Calculations on Zr4CoPd (P4/mcc) with r2SCAN meta-GGA yield a Vzz at the Zr nucleus of 7.87 ×10²¹ V/m², an EFG asymmetry parameter η at the Zr site of 0.82, a modulus of the zirconium nuclear quadrupole coupling e²Qq/h of 33.5 MHz, a frequency of the uppermost Zr NQR line of 9.13 MHz, a Vzz at the Co nucleus of -0.82 ×10²¹ V/m² and an EFG asymmetry parameter η at the Co site of 0.00.
Calculations on CsLiCeCl6 (P-31c) with r²SCAN+rVV10 shifted to the HSE06 gap yield a zero-frequency electronic refractive index of 1.70, a high-frequency dielectric constant ε∞ of 2.90, a refractive index at 589 nm of 1.76, a double refraction at long wavelengths of 0.019, a birefringence at a wavelength of 589 nm of 0.027 and an Abbe coefficient of 14.
With r2SCAN meta-GGA, we obtain for Fe2Co (P4/mmm) a CIE L* of 78, a CIE a* of 0.00, a b* value of 1 and a CIE 1976 a,b chroma of 1.
With r²SCAN+U, we obtain for Cr2(PO4)3 (R-3) a Js of 0.17 T and a spin polarisation P(EF) of 100 %.
Calculations on Pd2AgZn9 (P4/mmm) with r2SCAN meta-GGA yield a real relative permittivity (n² − k²) at 633 nm of -14 and an absorptive part ε2 of the complex permittivity for 633 nm light of 15.
With r2SCAN meta-GGA, we obtain for Sc6AuSb2 (P-62m) a G of 42.1 GPa, a Young's modulus of 107 GPa, a negative ratio of transverse to axial strain of 0.27, a density of 5.70 g cm⁻³, a B of 78.1 GPa and a universal anisotropy index A^U of 0.24.
Calculations on Mo2Ni6Rh (C2/m) with r2SCAN meta-GGA yield a bulk modulus of 255 GPa.
Calculations on Ta4W5 (P-3m1) with r2SCAN meta-GGA yield a plasma frequency of 6.51 eV, an RMS Fermi velocity of 6.72 ×10⁵ m/s, a ρ0 × λ of 8.53 ×10⁻¹⁶ Ω m², a minimum plasma frequency of 6.04 eV, a maximum plasma frequency of 6.73 eV and a ρλ product along the best axis of 8.12 ×10⁻¹⁶ Ω m².